Computed values

At the HSE06 level, Nb replacing Mo (Nb$_\text{Mo}$) in hexagonal ordered W$_{0.5}$Mo$_{0.5}$SeS [P$\bar{6}$m2] shows an acceptor ionization energy (0/-1) of 0.09 eV and a (0/-1) defect level below the bottom of the conduction band of 1.17 eV.

According to DD-RSH-CAM, Li on Pr's site in LiPrO2 [P21/c] (remark: further charges may be stable; 4f levels left out) has a (0/-2) defect level above the top of the valence band of 1.96 eV and a (0/-2) defect level below the bottom of the conduction band of 4.28 eV.

According to r²SCAN, the (001) surface of BaIr2B2 [I4/mmm] (ending in half a plane of Ba over B) has a surface formation energy of 0.89 J/m^2.

According to r²SCAN, orthorhombic Nd$_{3}$TaO$_{7}$(110) [C222$_{1}$] (terminated by O over O and 2 O, from the bulk band edges) (remark: 4f levels left out) has an E$_{vac}$ − E$_{CBM}$ of 2.73 eV.

According to r²SCAN, hexagonal LiBeSb(11$\bar{2}$0) [P6$_{3}$mc] (terminated by LiBeSb over LiBeSb) has a Be surface-atom displacement along the outward normal, referenced to the slab center of -0.27 Å, a Sb surface-atom displacement along the outward normal, referenced to the slab center of 0.06 Å and a Li surface-atom displacement along the outward normal, referenced to the slab center of 0.02 Å.

At the r²SCAN+rVV10 with HSE06 band edges level, a vacancy on the Au sublattice (V$_\text{Au}$) in rhombohedral YAuS$_{2}$ [R$\bar{3}$m] (at the defect's most favorable μ limit) shows a defect formation energy at mid-gap of 0.09 eV.

According to r²SCAN+U, a (10-11)-oriented surface of lanthanum chromium oxide (LaCrO3) [R-3c] (half a layer of LaO termination above O) has a computed E$_{gap}$ at the surface of 1.67 eV.

At the r²SCAN level, β-FeP$_{4}$(131) (terminated by P over P and Fe) shows an electron work function of 5.28 eV.

At the r²SCAN level, tetragonal SrMg$_{9}$Al$_{2}$(101) [I4$_{1}$/amd] (terminated by 2 Mg over Al) shows an electron work function of 3.60 eV.

According to r²SCAN, rhombohedral Hf$_{4}$C$_{3}$N(0001) [R$\bar{3}$m] (terminated by a half-occupied layer of N over Hf) has a N surface-atom displacement along the outward normal, referenced to the slab center of -0.34 Å.

At the r²SCAN level, tetragonal CaMn$_{4}$Al$_{8}$(101) [I4/mmm] (terminated by Al over Mn$_{2}$Al$_{2}$) shows an electron work function of 4.23 eV.

At the DD-RSH-CAM level, Li replacing Be (Li$_\text{Be}$) in tetragonal ordered BeSe$_{0.5}$S$_{0.5}$ [I$\bar{4}$2d] (remark: further charges may be stable) shows an acceptor ionization energy (0/-1) of 0.63 eV and a (0/-1) defect level below the bottom of the conduction band of 3.59 eV.

At the r²SCAN level, orthorhombic MgPtAl(001) [Pnma] (terminated by Mg over Pt) shows an isotropic part of the surface stress tensor (positive for tension) of 0.0 N/m.

According to r²SCAN+rVV10, orthorhombic BiSbSe$_{3}$(001) [Pnma] (terminated by Se over Sb, from the bulk band edges) has an E$_{vac}$ − E$_{CBM}$ of 4.45 eV.

At the r²SCAN level, tetragonal Pt$_{4}$Zn$_{3}$Al(101) [I4/mmm] (terminated by a half-occupied layer of Zn over Pt, Zn, Pt and Al) shows a surface formation energy of 1.86 J/m^2.

At the r²SCAN level, orthorhombic NaEuAsS$_{4}$(120) [Ama2] (terminated by a half-occupied layer of S over a half-occupied layer of EuS$_{2}$, a half-occupied layer of S and As, from the bulk band edges) shows an E$_{vac}$ − E$_{CBM}$ of 4.77 eV.

At the r²SCAN level, the (01-12) surface of Sr9Sn3O2 [P-3m1] (ending in half a plane of Sr over Sr3Sn3O2, from the bulk band edges) shows an IP of 1.96 eV.

According to r²SCAN, the (001) surface of GaAlP2 [P-4m2] (ending in half a plane of Ga over P) has a surface formation energy of 1.21 J/m^2.

At the r²SCAN level, an isolated Bi impurity in orthorhombic Ru$_{7}$IrO$_{16}$ [Immm] (remark: it replaces Ir; with a chemical potential of -0.73 eV for the replaced atom) shows an impurity solution energy relative to its pure element of -0.27 eV.

At the r²SCAN level, the (0001) surface of CrNb4S8 [P63/mmc] (ending in Cr over 4 S and, on the other side, ending in 4 S over 4 Nb) shows an average surface energy of the two slab faces of 0.69 J/m^2 and an isotropic part of the mean tensile surface stress of -0.5 N/m.

According to r²SCAN+U, the (21-30) surface of MnInO3 [P63cm] (ending in half a plane of O over 0.5 Mn (out of MnInO), half a plane of O, Mn0.5InO2 (out of MnInO3) and MnInO3 and, on the other side, ending in Mn0.5O (out of MnInO3) over half a plane of O, Mn0.5InO (out of MnInO), half a plane of O and MnInO3) has an average surface energy of the two slab faces of 1.05 J/m^2, an energy of occupied surface states above the valence band maximum of 0.20 eV and an isotropic part of the mean tensile surface stress of 0.9 N/m.

At the HSE06 level, the (100) surface of Sr3P4 [Fdd2] (ending in P over P and 3 Sr, from the bulk band edges) shows an IP of 3.86 eV.

At the r²SCAN with HSE06 band edges level, C replacing As (C$_\text{As}$) in cubic ordered Ga$_{0.875}$Al$_{0.125}$As [F$\bar{4}$3m] (16e (0.38, 0.38, 0.38), under optimal growth conditions for forming this defect) shows an E$_{f}$(q = 0, E$_{F}$ = E$_{VBM}$) of 2.08 eV and an E$_{f}$(q = -1, E$_{F}$ = E$_{VBM}$) of 2.11 eV.

At the r²SCAN level, T-YNbO$_{4}$(112) (terminated by O over 2 O) shows an O surface-atom displacement along the outward normal, referenced to the slab center of -0.08 Å.

At the r²SCAN+rVV10 level, orthorhombic TeF$_{4}$(102) [P2$_{1}$2$_{1}$2$_{1}$] (terminated by F over a half-occupied layer of F, TeF$_{3}$ (out of Te$_{2}$F$_{3}$), F, F, Te$_{2}$F$_{2}$ (out of Te$_{2}$F$_{3}$), F, a half-occupied layer of F and F, from the bulk band edges) shows an E$_{vac}$ − E$_{CBM}$ of 3.60 eV.

According to r²SCAN, the (100) surface of La2Y3Si4 [P21/c] (ending in Si over La) has a surface formation energy of 1.05 J/m^2.

According to r²SCAN+rVV10 with HSE06 band edges, Si replacing Ga (Si$_\text{Ga}$) in chalcopyrite CuGaTe$_{2}$ [I$\bar{4}$2d] (at the defect's most favorable μ limit) (remark: further charges may be stable) has an E$_{f}$(q = +1, E$_{F}$ = E$_{VBM}$) of 0.12 eV, an E$_{f}$(q = 0, E$_{F}$ = E$_{VBM}$) of 1.20 eV, an E$_{f}$(q = -1, E$_{F}$ = E$_{VBM}$) of 2.20 eV, an E$_{f}$(q = -2, E$_{F}$ = E$_{VBM}$) of 4.28 eV and an E$_{f}$(q = -3, E$_{F}$ = E$_{VBM}$) of 5.90 eV.

At the r²SCAN+rVV10 level, the (1$\bar{1}$0) surface plane of kermesite (Sb$_{2}$OS$_{2}$) (terminated by S over a half-occupied layer of Sb, SbO and S) shows a surface formation energy of 0.43 J/m^2.

At the r²SCAN+rVV10 with HSE06 band edges level, a vacancy on the Cd sublattice (V$_\text{Cd}$) in tetragonal ordered CdTe$_{0.25}$Se$_{0.25}$S$_{0.5}$ [I$\bar{4}$2m] shows a (+2/0) defect level above the top of the valence band of 0.38 eV, a (+2/0) defect level below the bottom of the conduction band of 1.22 eV, an acceptor ionization energy (0/-1) of 0.66 eV, a (0/-1) defect level below the bottom of the conduction band of 0.93 eV, a (-1/-2) defect level above the top of the valence band of 0.92 eV and a (-1/-2) defect level below the bottom of the conduction band of 0.67 eV.

At the r²SCAN with HSE06 band edges level, F replacing O (F$_\text{O}$) in monoclinic Bi$_{2}$Si$_{2}$O$_{7}$ [C2/m] (lattice site 8j, frac. coords. 0.25 0.15 0.25, grown under conditions where the defect forms most readily) (remark: further charges may be stable) shows a defect formation energy at mid-gap of -0.07 eV.

At the r²SCAN+rVV10 level, triclinic C$_{3}$H$_{9}$AsN$_{6}$O$_{4}$(010) [P$\bar{1}$] (terminated by H over N) shows a surface formation energy of 0.21 J/m^2.

At the r²SCAN level, Ni migration by the interstitial mechanism in Ga2O3 [C2/m] (β-phase, charge +1, unpaired electrons: 1) shows a [0 1 0] migration barrier of 0.08 eV, an upper-bound migration barrier for 2D percolation within the (2 0 $\bar{1}$) plane of 1.36 eV and an upper bound on the 3D migration barrier of 1.66 eV.